Computed values

Task: estimate the rev-vdW-DF2 result for Rh(acac)3* → Rh(acac)2* + acac* on H-precovered Rh(111) (5.1 H/nm²) (1.57 nm² cell, acac: acetylacetonate) (remark: DFT didn't follow the whole path).
Answer: Rh-O distance in the transition state (breaking bond) 2.41 Å, magnitude of the transition state's imaginary frequency (rigid slab) 141 cm-1, net Bader charge on the adsorbate in the transition state -0.81 e and zero-point correction to the forward barrier -0.07 eV